DFT results

ThOBr$_2$ (P6$_3$/mmc, #194) by DFT-r2SCAN => electronic permittivity 3.94, lowest optical vibration at Γ 9 cm⁻¹, highest vibration at Γ, with the longitudinal shift 511 cm⁻¹, mean frequency of the polar vibrations 114 cm⁻¹
Tl$_2$Cu$_2$Se$_3$ (I4/mmm, #139) by anisotropic Eliashberg theory in PBEsol => superconducting temperature by anisotropic Eliashberg theory 1.2 K
BaBi$_2$O$_4$ (C2/m, #12) by DFT-r2SCAN => energy above competing phases -29 meV/atom
Y$_4$Pd$_2$CuAu (I4/mmm, #139) by DFT-r2SCAN => density 7.93 g/cm³, energy above competing phases 44 meV/atom, cohesive energy 4.72 eV/atom, states at Fermi level 0.67 per eV per atom
Tl$_4$GeO$_4$ (P$\bar{4}$2$_1$c, #114) by DFT-r2SCAN => density 8.42 g/cm³, cohesive energy 3.69 eV/atom
Ag3SbI6 (R3) by at 0 K, r²SCAN+rVV10 => largest clamped Pockels coefficient r 12.16 pm/V, largest clamped n³r 182.4 pm/V, clamped n³r over the permittivity along the field in the best direction 17.46 pm/V
Ti$_7$C$_3$O$_5$ (P3m1, #156) by r²SCAN+rVV10 => density 4.86 g/cm³, energy above competing phases 93 meV/atom, cohesive energy 6.99 eV/atom, states at Fermi level 0.50 per eV per atom
RaBa3N (Cmcm) by DFT-PBEsol => density 4.41 g/cm³, states at Fermi level 1.36 per eV per atom
Au$_2$SnSb$_3$ (R$\bar{3}$, #148) by r²SCAN+rVV10 => formation energy -0.06 eV per atom
Ra$_2$SiO$_4$ (Pnma, #62) by DFT-r2SCAN => net magnetic moment 0.00 μB per atom
ZnAl2GeN4 (Pmn21) by r²SCAN+rVV10 => volume 10.8 Å³ per atom
Sr$_3$TiNb$_2$O$_{10}$ (Cmcm, #63) by r²SCAN, of the electrons alone, at long wavelengths => refractive index 2.215, birefringence 0.101
RaC$_4$O$_4$ (I4$_1$/a, #88) by DFT-r2SCAN => formation energy -1.20 eV per atom
CsV$_3$O$_6$(TeO$_3$)$_2$ (P6$_3$, #173) by DFT-r2SCAN => formation energy -2.04 eV per atom
Sc$_3$SnC (Pm$\bar{3}$m, #221) by phonons alone in PBEsol, at 300 K => mean free path of electrons at 300 K 8.6 nm
NiRu2Be2Ge (P-3m1) by DFT-r2SCAN => phonon-limited resistivity at 300 K along the best direction in r2SCAN 9.21 μΩ cm, ratio of the highest to the lowest resistivity by direction in r2SCAN 1.48, phonon-limited resistivity at 77 K by Ziman's formula in r2SCAN 1.39 μΩ cm, rise of the phonon-limited resistivity with temperature at 300 K 0.39 % per K, Drude lifetime of the electrons at 300 K in r2SCAN 13.0 fs, plasma energy in r2SCAN 6.03 eV